First-principles data

tetragonal ordered MgZr0.5Ti0.5(110) (P4mm) (4.2 Å slab) was studied in SCAN+rVV10, where its DOS within ~0.2 eV of E_F equals 1.162 states/eV per atom. tetragonal Pt2AgGa2(100) (P4/mbm) (11.1 Å slab) was studied in hybrid DFT (HSE06), where its DOS within ~0.2 eV of E_F equals 0.257 states/eV per atom. Ge on the Si site (site 2 of 3) in orthorhombic La2Pt3NiSi4 (C222) (1/12 substitution) was studied in hybrid DFT (HSE06), where its substitution energy equals 0.41 eV. Within DFT (r2SCAN), hexagonal CuTiGe (P6_3mc) is found to have a DOS within ~0.4 eV of E_F of 0.470 states/eV per atom. Cu3Au-type CrPt3 was studied in PBEsol+DMFT, where its maximum PM-phase persistent d-shell moment equals 3.513 μ_B and its maximum instantaneous local moment of a d shell equals 3.760 μ_B. Heusler HfNi2Sn(110) (8.8 Å slab) was studied in DFT (r2SCAN), where its DOS within ~0.2 eV of E_F equals 0.675 states/eV per atom. Within rev-vdW-DF2, an ultrathin sheet of triclinic CuC4NH3I (P-1) (1-layer-thick film) is found to have an ionisation energy of 4.49 eV. Within DFT (PBEsol), monoclinic Zn2Sn2PBiSb2 (C2) is found to have a V/N of 29.2 Å³ per atom. Mg2Sc2MnS6 (C2/m) was studied in DFT (r2SCAN), where its electron effective mass equals 0.58 m0. Within EAM (force field), tetragonal Ti6CoCu (I4/mmm) is found to have a bulk elastic modulus of 115 GPa. Within DFT (PBEsol), the (100) surface of rammelsbergite (NiAs2) (Pnnm) (9.5 Å film) is found to have a work function of 4.78 eV. Ti3Mo2Co (P4/mmm) was studied in DFT (PBEsol), where its DOS within ~0.4 eV of E_F equals 1.085 states/eV per atom, its spin polarization near the Fermi level equals -0.76 % and its largest on-site spin moment equals 0.384 μ_B.